Simulation summary

Task: estimate the r²SCAN+rVV10 result for a Hf atom (in HfI2; bonded to 2 I, and to 3 O of the surface) of the adsorbed product of the step O-H* + O-HfI3* → (O)2HfI2* + HI (earlier: HfI4 binds at O-H and loses I as HI) on hydroxylated monoclinic HfO2(-111), with 2.3 terminal OH and 2.3 bridging OH per nm² (coverage 0.76 per nm²) (remark: the product may have lower forms).
Answer: shortest Hf–I bond 2.73 Å, max. Hf-I bond distance 2.93 Å, smallest r(Hf–O) to a substrate atom 1.88 Å, length of the longest bond from hafnium to surface oxygen 2.12 Å and z coordinate relative to the highest non-hydrogen atom of the slab without adsorbate 0.5 Å